DFT results

β-germanium nitride, initial space group P63/m by PBEsol (remark: doubtful) → ΔHf -0.16 eV/atom [experiment: Ge3N4 (phase not stated): formation enthalpy = -15.1 kcal/mol (298 K)]
rhombohedral CdSnSSe (R3m) by PBEsol → ΔHf -0.47 eV/atom